First-principles data

## TaMo2ReS8 (Pmm2)
PET-OMAD-S+D3(BJ) (machine-learned potential) results
lowest q = 0 optical phonon frequency ν_opt (minus sign if imaginary): 34.96 cm-1

## NaMgF3 (Pnma), +2.25% biaxial strain in the (001) plane, other dimensions held
GGA-PBEsol results
lowest q = 0 optical phonon frequency ν_opt (minus sign if imaginary): 80.22 cm-1
mean clamped-ion dielectric constant: 1.977
n_avg (long-wavelength limit, mean over directions): 1.406
lab value: unstrained NaMgF3 (neighborite, Pnma): refractive index 1.364 (at 589 nm, mean, nearly isotropic)

## rhombohedral SnGeSi6 (R3m)
GFN1-xTB (tight binding) results
lowest q = 0 optical phonon frequency ν_opt (minus sign if imaginary): 59.45 cm-1

## trigonal CdZnSe2 (P3m1), at 4 GPa
PET-MAD-S 1.6 (machine-learned potential) results
lowest q = 0 optical phonon frequency ν_opt (minus sign if imaginary): 35.15 cm-1

## In5Al3P4As4 (Cm)
GGA-PBEsol results
lowest q = 0 optical phonon frequency ν_opt (minus sign if imaginary): 43.02 cm-1

## monoclinic Ti3VC2N2 (Cm)
PET-MAD-S 1.6 (machine-learned potential) results
lowest q = 0 optical phonon frequency ν_opt (minus sign if imaginary): 187.2 cm-1

## AlBN2 (P3m1), -4.5% biaxial strain in the (0001) plane, other dimensions held
GGA-PBEsol results
lowest q = 0 optical phonon frequency ν_opt (minus sign if imaginary): 292.4 cm-1
mean clamped-ion dielectric constant: 4.954

## cubic Na2TaNbO6 (Fm-3m), at 12 GPa
GGA-PBEsol results
lowest q = 0 optical phonon frequency ν_opt (minus sign if imaginary): -177.3 cm-1

## orthorhombic Al2SbAs (Pmn21)
GGA-PBE results
lowest q = 0 optical phonon frequency ν_opt (minus sign if imaginary): 63.47 cm-1

## trigonal ZnAl2 (P-3m1), -2% biaxial strain in the (0001) plane
PET-OMAD-S (machine-learned potential) results
lowest q = 0 optical phonon frequency ν_opt (minus sign if imaginary): 101.0 cm-1

## trigonal Zn4SeTe3 (P3m1)
RPBE results
lowest q = 0 optical phonon frequency ν_opt (minus sign if imaginary): 29.55 cm-1

## 1T-platinum diselenide, +2.25% shear strain between [1-100] and [0001]
PBE+D3(BJ) results
lowest q = 0 optical phonon frequency ν_opt (minus sign if imaginary): 159.8 cm-1

## trigonal GaAlSb2 (P3m1)
PBE+D3(BJ) results
lowest q = 0 optical phonon frequency ν_opt (minus sign if imaginary): 39.46 cm-1

## trigonal Mn2SSe (P3m1)
MACE-MPA-0 (machine-learned potential) results
lowest q = 0 optical phonon frequency ν_opt (minus sign if imaginary): 35.29 cm-1

## hexagonal MoSSe (P-6m2)
PBE+D3(BJ) results
lowest q = 0 optical phonon frequency ν_opt (minus sign if imaginary): 33.38 cm-1

## monoclinic InS (indium monosulfide) (C2/m)
PBE+D3(BJ) results
lowest q = 0 optical phonon frequency ν_opt (minus sign if imaginary): 52.95 cm-1

## cubic IrSi2 (Fm-3m), -1.2% uniaxial strain along [001]
optB88-vdW results
lowest q = 0 optical phonon frequency ν_opt (minus sign if imaginary): 237.7 cm-1

## ScInO3 (R32)
SevenNet-l3i5 (machine-learned potential) results
lowest q = 0 optical phonon frequency ν_opt (minus sign if imaginary): 148.7 cm-1

## hexagonal TiMoN2 (P63/mmc), -3% biaxial strain in the (0001) plane
AM05 results
lowest q = 0 optical phonon frequency ν_opt (minus sign if imaginary): 142.0 cm-1

## MnNi2Co (P3m1)
PET-OMat-S (machine-learned potential) results
lowest q = 0 optical phonon frequency ν_opt (minus sign if imaginary): 106.7 cm-1

## tetragonal Ti2NbRu3 (P4/mmm)
GGA-PBEsol results
lowest q = 0 optical phonon frequency ν_opt (minus sign if imaginary): 106.1 cm-1

## cubic YB6 (yttrium hexaboride) (Pm-3m)
DFT-LDA results
lowest q = 0 optical phonon frequency ν_opt (minus sign if imaginary): 110.4 cm-1

## monoclinic Sc3Ga2N5 (C2/m)
MACE-MPA-0 (machine-learned potential) results
lowest q = 0 optical phonon frequency ν_opt (minus sign if imaginary): 88.32 cm-1

## GaAlN2 (P3m1), at 0.5 GPa
PET-OMat-S (machine-learned potential) results
lowest q = 0 optical phonon frequency ν_opt (minus sign if imaginary): 184.2 cm-1

## tetragonal BNbO4 (I41/amd)
DFT-LDA results
lowest q = 0 optical phonon frequency ν_opt (minus sign if imaginary): 113.0 cm-1

## orthorhombic PbBiO2Cl (Cmcm), -2% biaxial strain in the (100) plane
GGA-PBEsol results
lowest q = 0 optical phonon frequency ν_opt (minus sign if imaginary): 70.48 cm-1
mean clamped-ion dielectric constant: 6.131
n_avg (long-wavelength limit, mean over directions): 2.476

## Al4PAs2Sb (P3m1)
SevenNet-0 (machine-learned potential) results
lowest q = 0 optical phonon frequency ν_opt (minus sign if imaginary): 43.14 cm-1

## Sr2SbCl (P3m1), on the lattice of Ca2SbCl
GGA-PBEsol results
lowest q = 0 optical phonon frequency ν_opt (minus sign if imaginary): 91.26 cm-1

## monoclinic Zr2TiMoSi8 (P2)
MACE-MPA-0 (machine-learned potential) results
lowest q = 0 optical phonon frequency ν_opt (minus sign if imaginary): 118.7 cm-1

## rhombohedral YGaO3 (R32)
GGA-PBEsol results
lowest q = 0 optical phonon frequency ν_opt (minus sign if imaginary): 128.3 cm-1

## fluorite-type ScH2 (Fm-3m)
GGA-PBEsol results
lowest q = 0 optical phonon frequency ν_opt (minus sign if imaginary): 1024 cm-1

## C (carbon), 2D form, +2% uniaxial strain in its plane, at right angles to a shortest lattice vector, other dimensions held
PET-OMAD-S (machine-learned potential) results
lowest q = 0 optical phonon frequency ν_opt (minus sign if imaginary): 880.0 cm-1